According to r²SCAN, La3Pd12ThS16 (Fm-3) has an energy of formation of -1.13 eV per atom.